Calculated properties

sX-LDA gives CdZn₇S₅Se₃ [P3m1] a calculated energy gap of 2.13 eV.

PBEsol gives RhCuTe4 [P2/m] (+0.8% uniaxial strain along [100]) a wavenumber of the lowest-lying optical phonon at the Brillouin zone centre (negative if imaginary) of 66.25 cm⁻¹.

r2SCAN predicts that ZrZnCu₄ [F4̄3m] (at the lattice parameters of ZrAuCu₄) (remark: without LO-TO splitting) has a maximum zone-center phonon frequency (no LO-TO splitting) of 331 cm⁻¹.

r²SCAN0 gives SiGeO₄ [Cc] (ε_biax = -0.8% in the (001) plane) a calculated energy gap of 7.84 eV.

r2SCAN gives Hf₂Zr₄B₃C [C2] a mass per unit volume of 7.686 g cm⁻³, a mean nearest-neighbour distance of 2.348 Å, a lattice constant a of 5.890 Å, a unit cell dimension b of 10.15 Å, a unit-cell parameter c of 5.881 Å and a ∠(a, c) of the conventional cell of 109.6 °.

HSE06 predicts that Fe₅Si [Cmmm] has a ΔH_f of -0.15 eV/atom.

WC gives MnCuAl [P4/nmm] (remark: doubtful: it includes the strain energy of another functional's geometry) a ΔH_f of -0.23 eV/atom.

WC predicts that CdZnS₂ [P3m1] has a calculated minimum direct energy gap of 1.276 eV.

HSE06 predicts that SnGe₂Si₅ [I4̄2m] has a cell volume per atom of 22.3 A^3/atom.

evGW0@PBEsol predicts that In₂Ga₄PAs₅ [Pmm2] has a calculated energy gap of 0.95 eV.

LDA gives YNiCdSi₂ [I4̄m2] (at the lattice parameters of YNiZnSi₂) a DOS near E_F (about ±0.2 eV) of 0.229 states/eV per atom.

MACE-MPA-0+D3(BJ) (machine-learned potential) predicts that InGa₃Sb₂As₂ [Pm] has a ΔH_f of -0.16 eV/atom.

HSE06 gives Cd₄HgSSe₄ [R3m] (ε_biax = -0.8% in the (0001) plane) a strain perpendicular to the (0001) plane of 0.675 %.

rSCAN gives Ba₂TiPbO₆ [Fm3̄m] (remark: doubtful) a m_h* (harmonic average over directions) of 1.214 m_e.

PBEsol predicts that MgZrIrIn [F4̄3m] (ε_biax = -1.5% in the (001) plane) (remark: without LO-TO splitting) has a maximum zone-center phonon frequency (no LO-TO splitting) of 302 cm⁻¹.

r²SCAN+D3(BJ) gives NaCdI₃ [C2/m] (remark: doubtful) a m_h* (harmonic average over directions) of 2.215 m_e.

r²SCAN+rVV10 gives CrMn₂Si [Fm3̄m] (remark: doubtful: it includes the strain energy of another functional's geometry) a ΔH_f of -0.14 eV/atom.

SevenNet-l3i5 (machine-learned potential) gives LaPtGa [P6₃/mmc] a VRH shear modulus G of 14.71 GPa, an E_VRH of 41.59 GPa, a C11 of 144.1 GPa, a C12 of 120.0 GPa, a C13 of 67.16 GPa and a C33 of 64.38 GPa.

r2SCAN predicts that K₂LaYO₄ [P2/m] (shear strain of +3.38% between the [010] and [001] directions) has a strain energy per atom of 2.057 meV atom⁻¹ and a shear stress τ of 1.126 GPa.

r²SCAN+D3(BJ) predicts that Lu2Y2GaN5 [R-3m] has a static ε_r of 59.6.

PET-OMat-S (machine-learned potential) gives TiNiPd2 [P4/mmm] a bulk modulus B_0 of 181 GPa.

r2SCAN predicts that Ge₃P₄ [P4̄3m] has a calculated minimum direct energy gap of 0.462 eV.

PBEsol gives AgCu₃Al₂ [P3m1] (remark: without LO-TO splitting) a maximum zone-center phonon frequency (no LO-TO splitting) of 312 cm⁻¹.

r2SCAN predicts that ZnIn₆SnN₈ [P4̄2m] has a wavenumber of the lowest-lying optical phonon at the Brillouin zone centre (negative if imaginary) of 90.98 cm⁻¹.